compound & symmetry & case & method & remark & result \\
\hline
gaseous Sn(NMe2)4 & - & name: tetrakis(dimethylamido)tin (TDMASn) & G0W0@ωB97X-D3(BJ)//ωB97X-D3(BJ) & not checked against measurements & ionization energy of occupied level 2, counted from the highest, degenerate levels grouped 8.5 eV; ionization energy of occupied level 3, counted from the highest, degenerate levels grouped 9.1 eV; ionization energy of occupied level 4, counted from the highest, degenerate levels grouped 10.8 eV; ionization energy of occupied level 5, counted from the highest, degenerate levels grouped 11.5 eV; ionization energy of occupied level 6, counted from the highest, degenerate levels grouped 12.9 eV; ionization energy of occupied level 7, counted from the highest, degenerate levels grouped 13.5 eV \\
interstitial O atom in the vicinity of the a-ZrO$_{2}$/a-Al$_{2}$O$_{3}$ interface & - & site 2.7 Å deep on the a-Al$_{2}$O$_{3}$ side of interface 1, coordination 1 Al + 1 O for q = +2, 2 Al + 1 Zr for q = -2 & DFT-HSE06 & one site in one model; shallow levels aren't counted; its depth differs with its charge & thermodynamically stable charge state with E$_{F}$ at the valence band maximum of amorphous ZrO$_{2}$ 2 e; stable charge state with the Fermi level at the conduction band minimum of a-ZrO$_{2}$ -2 e \\
HfO$_{2}$/Si(001) & - & Si atom (bonded to 1 B at 2.04 Å and 3 Si at 2.35 to 2.37 Å; bonded to the added B; 1.8 Å into the Si from the interface) at a Si dangling bond (backed by two Si and one O) with B in place of the Si (charge 0; 1.1 Å into the Si from the interface) in a stack & HSE06 ΔSCF & atoms' shifts narrowly missed their lab check; one small model of the interface; the frozen core made Si's shifts 12% too large in test molecules & Si 2p CLS vs. the average BE inside defect-free Si -0.45 eV \\
the aqueous cleavage of the Si-O bond of Si(OH)2F-OSiH3 (a cluster model of SiO2) by water & - & 1 further explicit water, in pure water, associative path & ωB97M-V/C-PCM//B3LYP-D4 & this method missed its lab check & free energy of the pre-reaction complex with respect to the isolated reactants at 25 °C 7.3 kJ/mol; free energy of the Si–O bond-forming transition state TS1 relative to the isolated reactants at 25 °C 37.8 kJ/mol; ΔG(INT1, adduct) at 25 °C relative to separated reactants 39.4 kJ/mol; G(TS2, 2 H transfers) − G(separated reactants) at 25 °C 86.7 kJ/mol; Gibbs free energy of the product complex relative to the separated reactants at 25 °C 27.5 kJ/mol \\
isolated Sb adatom on Al(110) & - & - & transition-state theory on RPBE with r2SCAN+rVV10's prefactor & the same calculation in r2SCAN+rVV10 missed its lab check on barriers; the prefactor is assumed, and may be tenfold off & rate per path of the adatom exchange mechanism with a surface-layer atom at 25 °C 4.5 s⁻¹; rate per path of the adatom exchange mechanism with a surface-layer atom at 100 °C 850 s⁻¹; rate per path of the adatom exchange mechanism with a surface-layer atom at 250 °C 340000 s⁻¹; rate per path of the adatom exchange mechanism with a surface-layer atom at 400 °C 9.4e+06 s⁻¹ \\
a-InGaO (In:Ga = 1:2) & - & Ga atom (neighbours O at 1.79, 1.85, 1.86 and 1.99 Å; nearest metal Ga at 2.84 Å; 2.8 Å from the defect) at an O vacancy (charge +2; the missing O was bonded to 3 Ga; nearest metals Ga at 1.8 Å, Ga at 2.1 Å, Ga at 2.8 Å, In at 3.1 Å and Ga at 3.5 Å) & HSE06 ΔSCF on r2SCAN geometries & not checked against measurements; a learned potential made the glass; without the cell's charged background, about 0.2 eV higher per unit of positive charge & ΔE$_{B}$(Ga 2p) with respect to the pristine-film Ga average 0.02 eV \\
monoclinic ZrO$_{2}$ & P2$_{1}$/c, monoclinic & H$_{\mathrm{i}}$–Nb$_{\mathrm{Zr}}$, charge +1, spin 1/2, about C1 symmetry, nucleus: Zr with 7 O at 2.05 to 2.28 Å, 3.43 Å from the atom with the most spin & DFT-HSE06 & hardly checked against measurements for such a metal; the isotropic part is numerically unsure by about 3 MHz; the isotropic part lacks core polarization & ⁹¹Zr Fermi contact term A$_{iso}$ -5.30 MHz \\
gaseous Ir(chd) & - & name: (1,3-cyclohexadiene)iridium & binary-encounter-Bethe (BEB) theory on G0W0 levels//ωB97X-D3(BJ) & not checked against measurements & total ionization cross section at an incident electron energy of 8 eV 0.567 Å²; total ionization cross section at an incident electron energy of 10 eV 2.00 Å²; total ionization cross section at an incident electron energy of 12 eV 3.76 Å²; total ionization cross section at an incident electron energy of 15 eV 6.87 Å²; total ionization cross section at an incident electron energy of 20 eV 12.0 Å²; total ionization cross section at an incident electron energy of 30 eV 18.8 Å² \\
bare α-Al$_{2}$O$_{3}$(1$\bar{1}$02) slab & - & etch step (*Cl)2(*O)2AlCl → the surface without it + AlCl3(g) (AlCl3 leaving; once the site has reacted with 3 HCl), 1.22 nm² surface cell & HSE06-D3(BJ)//r2SCAN+rVV10 & other bonds change too & theoretical E$_{g}$ (thin slab with surface states, after the step, any gaseous product desorbed) 5.69 eV; vacuum-aligned highest occupied level of the product slab, free of gaseous products -7.09 eV; E$_{LUMO}$ − E$_{vac}$ of the slab (after the step, any gaseous product desorbed) -1.40 eV \\
interstitial H near the interface of amorphous Al2O3 on amorphous Si3N4 & - & 1.1 Å into the amorphous Si3N4 from interface 2, bonded to 1 O at charge +1, bonded to 1 Al + 1 Si at charge -1, Fermi level at the VBM of amorphous Si3N4, against H2 molecules & DFT-HSE06 & one site in one model; not checked against measurements & defect formation energy in charge state 0 1.53 eV; defect formation energy in charge state -1 2.60 eV \\
initially bare monoclinic WO3(001), after replacing 1.8 O per nm² by 2 Br each & - & 1.08 nm² cell & HSE06//r2SCAN+rVV10 & - & highest occupied state of the slab's upper half relative to the vacuum level -7.89 eV; LUMO level of the upper half of the slab relative to vacuum -6.37 eV \\
Si-O bond cleavage in the borosilicate glass cluster model Si(OH)$_{3}$-OB(OH)$_{2}$ by HF together with HCl in aqueous solution & - & microsolvated by 3 additional H2O, c(preassociated etchant) = 1 mol/L, associative path & r2SCAN-D4/SMD//B3LYP-D4 & this method missed its lab check & Gibbs free energy of the product complex relative to the separated reactants at 25 °C -4.8 kJ/mol \\
a-InZnO (In:Zn = 2:1) & - & In atom (bonded to 6 O at 2.10 to 2.31 Å), quenched sample no. 5, free of defects & DFT-r2SCAN & such values missed their lab check, which had only other elements; a learned potential made the glass & ¹¹⁵In nuclear quadrupole coupling constant (C_Q) 143 MHz; electric field gradient asymmetry parameter 0.39 \\
PbZrO3 & Pbam & interstitial As & DFT-r2SCAN & - & net atomic charge of As from Bader analysis, defect charge state +5 2.22 e; net atomic charge of As from Bader analysis, defect charge state +3 1.42 e; net atomic charge of As from Bader analysis, defect charge state +2 1.12 e; net atomic charge of As from Bader analysis, defect charge state -1 -0.35 e; net atomic charge of As from Bader analysis, defect charge state -3 -1.22 e \\
elementary step Ti(CH$_{3}$)Cl* → TiCl* + CH$_{3}$* on Ti$_{5}$Si$_{3}$(0001) with mixed Si/Ti termination & - & - & harmonic transition-state theory on r2SCAN+rVV10//rev-vdW-DF2 & the same calculation in rev-vdW-DF2 missed its lab check on barriers; run without spin, with rev-vdW-DF2's change with spin added; the program warned about an electronic state & lg(k$_{fwd}$/s⁻¹) at 200 °C 5.5; lg(k$_{fwd}$/s⁻¹) at 300 °C 6.7; lg(k$_{fwd}$/s⁻¹) at 400 °C 7.6; log₁₀(k_−1/s⁻¹), reverse step, per site with θ = 1 for each reacting adsorbate, T = 300 °C 2.6 \\
β-Si3N4 & P63/m & Ge on Si's site next to O on N's site, in its lowest form at each charge & DFT-HSE06 & not checked against measurements & charge-state +1 relaxation volume, Fermi level pinned to the valence band edge 2.9 Å³; defect relaxation volume in charge state +1 at E$_{F}$ = E$_{CBM}$ 5.1 Å³; change in formation energy per unit tensile biaxial strain in the (001) plane for charge state +1 with the Fermi level at the valence band maximum -68 meV/%; minimum ∂E$_{form}$/∂ε over orientations, uniaxial tension along [100] with lateral relaxation, charge state +1, Fermi level at E$_{v}$ -27 meV/%; max. dE_f/dε over orientations (uniaxial stress ∥ [100], tensile ε > 0, q = +1, E$_{F}$ = E$_{VBM}$) -10 meV/% \\
rhombohedral LaAlO3 & R-3c & Bi on Al's site, in its lowest form at each charge & DFT-r2SCAN & rough, as the host's stress is far from linear; not checked against measurements & minimum principal component of the elastic dipole tensor, charge state +2, Fermi level at the valence band maximum (positive for expansion) 22.8 eV; intermediate principal value of the elastic dipole tensor (positive = expansive) for charge state +2, Fermi level at the VBM 26.3 eV; largest eigenvalue of the defect force-dipole tensor at charge +2, with the Fermi level at the valence band edge (positive when the defect expands the lattice) 26.3 eV \\
in-plane Cl diffusion at the Rh(111)/TiN(111) coincidence interface (Ti-terminated TiN) & - & 16:13 heterointerface supercell, azimuthal angle 13.9°, misfit strain of -0.4% and -0.4% accommodated in TiN & RPBE & the same calculation in r2SCAN missed its lab check; an idealized interface & ΔE$_{seg}$ (reference: most stable solute site in bulk Rh, negative = segregation favored) -0.91 eV \\
H$_{3}$PO$_{4}$-assisted aqueous-phase reaction GeH(GeH$_{3}$)$_{2}$-GeH$_{3}$ + H2O (Ge–Ge cleavage, Ge cluster model) & - & adduct-free direct pathway, 1 M etchant, 3 added explicit waters & PBE0-D3(BJ)/SMD//B3LYP-D4 & this method missed its lab check; rough, as its top isn't a saddle; ωB97M-V's barriers for Ge and SiGe are far above those from measured etch rates & free energy of activation ΔG$_{act}$ (25 °C, max. rise from reactants or any prior minimum) 187.4 kJ/mol; log10 of the Eyring rate constant per bond (s⁻¹) at 25 °C and 1 M etchant -20.0 \\
hydroxylated α-cristobalite SiO$_{2}$(101) (single silanols, 4.9 OH/nm²) & - & band of the antisymmetric deformation of CH3 bonded to Si (6 modes per cell) at the reacting site before the step O-SiMe3* + SiH(NMe2)3 → O-SiH(NMe2)2* + SiMe3(NMe2) (earlier: SiMe3(NMe2) binds at O-H and loses NMe2 as HNMe2), cell area 1.6 nm² & rev-vdW-DF2 & not checked against measurements & I$_{IR}$ per cell (E ⊥ surface) 8.1 km/mol \\
reaction Ni(iPr-amd)2* → Ni(iPr-amd)* + iPr-amd* on Al/Ni-terminated NiAl(110) precovered with 12.2 Al per nm² & - & 1.64 nm² cell, iPr-amd: N,N'-diisopropylacetamidinate & harmonic transition-state theory on RPBE//rev-vdW-DF2 & the surface itself rearranges; the saddle has no imaginary mode on a rigid slab; may be too fast, as any rise to the separated fragments isn't counted & lg(k$_{fwd}$/s⁻¹) at 200 °C 9.7; lg(k$_{fwd}$/s⁻¹) at 300 °C 10.2; lg(k$_{fwd}$/s⁻¹) at 400 °C 10.5 \\
formation of CH$_{3}$CH(CH$_{2}$)OH* and H* from CH$_{3}$CH(CH$_{3}$)OH* on the Mo(110) slab with Cp preadsorbed at a surface density of 2.3 nm⁻² & - & surface cell area 1.75 nm² & optB88-vdW//rev-vdW-DF2 & the same calculation in rev-vdW-DF2 missed its lab check on clean surfaces' barriers & forward barrier E$_{a}$,fwd, referenced to the adsorbed reactant 0.81 eV \\
cleavage of the Si–O bond in Si(OH)$_{3}$-OH by OH⁻ in aqueous solution & - & microsolvated by 4 extra waters, 1 mol/L etchant, associative route & PBE0-D3(BJ)/SMD//B3LYP-D4 & this method missed its lab check & free energy of the pre-reaction complex with respect to the isolated reactants at 25 °C -11.9 kJ/mol; free energy of the Si–O bond-forming transition state TS1 relative to the isolated reactants at 25 °C 42.2 kJ/mol; Gibbs free energy of the intermediate (adduct) relative to the separated reactants at 25 °C 16.2 kJ/mol; G$_{rel}$(TS2) at 25 °C (Si–O bond rupture, isolated reactants = 0) 40.1 kJ/mol; Gibbs free energy of the product complex relative to the separated reactants at 25 °C -12.4 kJ/mol \\
CH$_{4}$ on the Si(100)-(2×1):Br surface, one Br on every dimer atom & - & molecular adsorption, coverage 0.85 nm⁻² & rev-vdW-DF2//r2SCAN+rVV10 & not checked against measurements & E$_{ads}$ (negative for stable adsorption) -0.10 eV \\
transition state for the gas-phase protolysis reaction IrF$_{6}$ + CH$_{3}$CH$_{2}$OH → Ir(CH$_{3}$CH$_{2}$O)F$_{5}$ + HF & - & quartet path & ωB97X-D3(BJ) & - & imaginary-mode wavenumber (magnitude) 148 cm⁻¹; sum of Hirshfeld charges on the atoms of the first reactant -0.38 e; N$_{α}$ − N$_{β}$ on the first reactant fragment 1.98 \\
(0001)-oriented wurtzite AlN between shorted (110)-oriented tungsten electrodes & - & 8 cation planes thick, bcc W strained to fit the film, abrupt single-domain model, polarized from bottom to top, with one N vacancy in the layer of cation plane 3 from the bottom, one per 42 Å², neutral cell, planes counted from the interface that the polarization points away from & r2SCAN+rVV10 & not checked against measurements & plane-resolved DOS at E = E$_{F}$ in cation plane no. 1 0.010 per eV per cation; plane-resolved DOS at E = E$_{F}$ in cation plane no. 2 0.0011 per eV per cation; plane-resolved DOS at E = E$_{F}$ in cation plane no. 3 0.00065 per eV per cation; plane-resolved DOS at E = E$_{F}$ in cation plane no. 4 4.8e-05 per eV per cation; plane-resolved DOS at E = E$_{F}$ in cation plane no. 5 4.2e-05 per eV per cation; plane-resolved DOS at E = E$_{F}$ in cation plane no. 6 0.00048 per eV per cation \\
a-In–Ga–Zn–O with cation ratio In:Ga:Zn = 3:2:1 & - & In atom (neighbours O at 2.05, 2.10, 2.15, 2.17, 2.18 and 2.47 Å; nearest metal Ga at 3.20 Å; 3.32 Å from the defect) at interstitial H (charge +1; as a hydroxyl; nearest metals Ga at 2.4 Å, In at 2.6 Å, Ga at 2.7 Å, Ga at 2.7 Å and In at 3.2 Å) & LAK on r2SCAN geometries & such values missed their lab check, which had only other elements; a learned potential made the glass & ¹¹⁵In nuclear quadrupole coupling constant (C_Q) 236 MHz; electric field gradient asymmetry parameter 0.19 \\
reaction Rh(C2H4)2(Cp)* + O* → Rh(C2H4)2* + cyclo[CH(O)CHCHCHCH]* on Rh(100) & - & - & optB88-vdW//rev-vdW-DF2 & this method puts whole depositions too far uphill; an adsorbate's ring lies on the surface, and has nearly left its metal & reaction energy with each species adsorbed separately -0.54 eV \\
a-In–Ga–Zn–O with cation ratio In:Ga:Zn = 1:4:1 & - & O atom (bonded to 3 Ga; 3.80 Å from the defect) at an O vacancy (charge 0; the missing O was bonded to 1 In and 3 Ga; nearest metals Ga at 1.5 Å, Ga at 2.0 Å, Ga at 2.4 Å, In at 2.5 Å and Ga at 3.2 Å) & LAK on r2SCAN geometries & such values missed their lab check; a learned potential made the glass & ¹⁷O C_Q 4.13 MHz \\
gas-phase ligand-exchange reaction NbI$_{5}$ + TiCl$_{4}$ → NbClI$_{4}$ + TiCl$_{3}$I & - & - & ωB97M-V//ωB97X-D3(BJ) & not checked against measurements & enthalpy of the singlet transition state for step 1 of 2 relative to the separated reactants at 298 K -16.6 kJ/mol \\
HfZrO$_{4}$ & Pc, monoclinic & N$_{\mathrm{i}}$ defect, spin magnetic moments of 1 and 0 μB in charge states 0 and -1, respectively & DFT-r2SCAN & the host also self-traps holes; such energies were too low in their lab check & vertical emission energy for radiative capture of a hole by the defect in charge state -1 0.34 eV; E$_{opt}$ (vertical), hole photoionization to the valence band from charge 0 3.45 eV \\
aqueous cleavage of the Si-H bond of SiH$_{3}$-H by HF with H$_{3}$O⁺ & - & 3 more waters included explicitly, 1 mol dm⁻³ etchant with its components already associated, proceeds directly with no adduct & ωB97M-V/SMD//B3LYP-D4 & this method missed its lab check & free energy of activation ΔG$_{act}$ (25 °C, max. rise from reactants or any prior minimum) 96.2 kJ/mol; base-10 logarithm of the per-bond Eyring rate in s⁻¹ at 25 °C and a pre-associated etchant concentration of 1 mol L⁻¹ -4.1 \\